Crystal; Space group; System; Theory; Result
MgHgGe2P4; I-4; -; AM05; mh* (harmonic average over directions) 0.198 m_e
Al2PSb; Cm; on the lattice of Ga2PSb; r2SCAN; "average nearest-neighbour interatomic distance 2.437 Å; mean distance between the aluminum site and the 4 closest atoms 2.511 Å"